With rev-vdW-DF2, we obtain for C15 HfZn2 in Fd-3m an energy change on transforming this structure into a P63/mmc polymorph of 0.001 eV per atom.